{"formula": "ordered In0.25Ga0.75P", "sg": "#160", "xc": "rVV10", "remark": "doubtful: it includes the strain energy of another functional's geometry", "formation enthalpy [eV/atom]": -0.3}
{"formula": "TaMoS2Te2", "sg": "#156", "xc": "LDA", "formation enthalpy [eV/atom]": -0.7}
{"formula": "TiIrO4", "sg": "#65", "xc": "MACE-MPA-0 (machine-learned potential)", "formation enthalpy [eV/atom]": -2.0}
{"formula": "lanthanum monogermanide", "sg": "#63", "xc": "PBE", "formation enthalpy [eV/atom]": -0.5}
{"formula": "rock-salt rubidium fluoride", "sg": "#225", "observed": "formation enthalpy = -2.858 eV/atom (298 K)", "xc": "PBE+D3(BJ)", "formation enthalpy [eV/atom]": -2.7}
{"formula": "AuIn4", "sg": "I4/mmm", "xc": "SevenNet-l3i5 (machine-learned potential)", "formation enthalpy [eV/atom]": -0.1}
{"formula": "RhCu5Al2", "sg": "#166", "xc": "PET-OMAD-S (machine-learned potential)", "formation enthalpy [eV/atom]": -0.2}
{"formula": "wolframite indium tantalate", "sg": "#13", "xc": "SevenNet-0 (machine-learned potential)", "formation enthalpy [eV/atom]": -2.4}
{"formula": "Cd2CoGe2O7", "sg": "P-421m", "xc": "PBE+U", "formation enthalpy [eV/atom]": -1.7}
{"formula": "RuNi3Si8", "sg": "#65", "xc": "PET-OMat-S (machine-learned potential)", "formation enthalpy [eV/atom]": -0.4}
{"formula": "Pb2CrGaO5", "sg": "#46", "xc": "PBE+U", "formation enthalpy [eV/atom]": -1.8}
{"formula": "Sc2InAl3N6", "sg": "Cm", "xc": "PET-OMat-S (machine-learned potential)", "formation enthalpy [eV/atom]": -1.1}
{"formula": "Sr2CrSnO6", "sg": "#225", "xc": "PBEsol", "formation enthalpy [eV/atom]": -2.4}
{"formula": "MnPtSb", "sg": "#131", "xc": "revTPSS", "remark": "doubtful: it includes the strain energy of another functional's geometry", "formation enthalpy [eV/atom]": -0.2}
{"formula": "K5NaS3", "sg": "#189", "xc": "PBE+D3(BJ)", "remark": "doubtful: it includes the strain energy of another functional's geometry", "formation enthalpy [eV/atom]": -1.0}
{"formula": "Be3Al", "sg": "#187", "xc": "r²SCAN", "remark": "doubtful: it relaxed to a cell whose proportions differ from the given one's by over 8%", "formation enthalpy [eV/atom]": 0.3}